First-principles data

At the r²SCAN-D4//ωB97X-D3(BJ) level, gaseous Hf(NMe2)3(O2CH) (name: tris(dimethylamido)(formato)hafnium) (remark: not checked against measurements) shows an IE_v of 7.20 eV and an IE_ad of 6.65 eV.

According to B2GP-PLYP-D3(BJ)//ωB97X-D3(BJ), gaseous LaPhCl2 (name: dichloro(phenyl)lanthanum) (remark: not checked against measurements) has an IE_v of 8.91 eV, a first adiabatic ionization energy (cation relaxes to a rearranged structure) of 7.45 eV, a VEA of 1.05 eV, an AEA (anion rearranges) of 1.17 eV and a vertical detachment energy of the rearranged anion of 1.36 eV.

At the r²SCAN-D4//ωB97X-D3(BJ) level, gaseous BCl2(NC4H8) (name: dichloro(pyrrolidino)borane) (remark: this method's mean absolute error is over its lab check's limit) shows an IE_v of 8.92 eV.

According to B2GP-PLYP-D3(BJ)//ωB97X-D3(BJ), gaseous ScCp2(SH) (name: bis(cyclopentadienyl)(sulfanyl)scandium) (remark: not checked against measurements) has an IE_v of 8.44 eV, an IE_ad of 7.79 eV, a VEA of 0.20 eV, an adiabatic electron affinity E$_{ea}$ of 0.44 eV and a VDE (anion) of 0.45 eV.

At the B2GP-PLYP-D3(BJ)//ωB97X-D3(BJ) level, gaseous Cr(CO)4(CNMe) (name: tetracarbonyl(methyl isocyanide)chromium) (remark: the double hybrid and the other functionals disagree; this method's vertical and adiabatic electronic energies are in an impossible order, so at least one is poor) shows an IE_v of 8.15 eV.

At the B2GP-PLYP-D3(BJ)//ωB97X-D3(BJ) level, gaseous Pt(OH)(hfac) (name: (hexafluoroacetylacetonato)(hydroxo)platinum) (remark: not checked against measurements) shows an IE_v of 9.44 eV, an IE_ad of 8.81 eV, a VEA of 2.14 eV, an adiabatic electron affinity E$_{ea}$ of 2.62 eV and a VDE (anion) of 3.48 eV.

According to B2GP-PLYP-D3(BJ)//ωB97X-D3(BJ), gaseous ZrH(iPr)3 (name: hydridotriisopropylzirconium) (remark: not checked against measurements) has an IE_v of 7.77 eV, a first adiabatic ionization energy (cation relaxes to a rearranged structure) of 6.90 eV, an AEA (anion rearranges) of 0.09 eV and a vertical detachment energy of the rearranged anion of 0.37 eV.

According to B2GP-PLYP-D3(BJ)//ωB97X-D3(BJ), gaseous MgCp(CF3) (name: (cyclopentadienyl)(trifluoromethyl)magnesium) (remark: not checked against measurements) has an IE_v of 9.44 eV, an IE_ad of 8.96 eV, an adiabatic electron affinity E$_{ea}$ of 0.43 eV and a VDE (anion) of 1.21 eV.

According to CCSD(T)//ωB97X-D3(BJ), gaseous Se(tBu)2 (name: bis(tert-butyl)selenium) has an IE_v of 7.87 eV.

According to r²SCAN-D4//ωB97X-D3(BJ), gaseous NiClBr (name: bromochloronickel) (remark: not checked against measurements; this method's vertical and adiabatic electronic energies are in an impossible order, so at least one is poor) has an IE_v of 10.40 eV.

At the r²SCAN-D4//ωB97X-D3(BJ) level, gaseous CoCp(NMe3) (name: (cyclopentadienyl)(trimethylamine)cobalt) (remark: not checked against measurements) shows an IE_v of 5.68 eV and an IE_ad of 5.63 eV.

According to PBE0-D3(BJ)//ωB97X-D3(BJ), gaseous SePh2 (name: diphenylselenium) (remark: not checked against measurements) has an IE_v of 7.52 eV and an IE_ad of 7.36 eV.

According to PBE0-D3(BJ)//ωB97X-D3(BJ), gaseous Ru(CO)4(py) (name: tetracarbonyl(pyridine)ruthenium) (remark: not checked against measurements) has an IE_v of 7.46 eV, an IE_ad of 6.52 eV, a VEA of 0.57 eV, an adiabatic EA with the anion optimized to a complex of weakly interacting fragments of 1.22 eV and a VDE (fragmented anion, loosely held together) of 2.72 eV.

At the r²SCAN-D4//ωB97X-D3(BJ) level, gaseous ScCl2(OSiMe3) (name: dichloro(trimethylsiloxo)scandium) (remark: not checked against measurements) shows an IE_v of 9.56 eV, an IE_ad of 9.05 eV, a VEA of 1.14 eV, an adiabatic electron affinity E$_{ea}$ of 1.42 eV and a VDE (anion) of 1.73 eV.

At the r²SCAN-D4//ωB97X-D3(BJ) level, gaseous CoCp(CO)(CNMe) (name: carbonyl(cyclopentadienyl)(methyl isocyanide)cobalt) (remark: the double hybrid and the other functionals disagree) shows an IE_v of 6.51 eV.

At the r²SCAN-D4//ωB97X-D3(BJ) level, gaseous W(CO)4(py) (name: tetracarbonyl(pyridine)tungsten) (remark: not checked against measurements) shows an IE_v of 7.34 eV, an IE_ad of 7.20 eV, a VEA of 1.52 eV, an adiabatic electron affinity E$_{ea}$ of 1.82 eV and a VDE (anion) of 2.01 eV.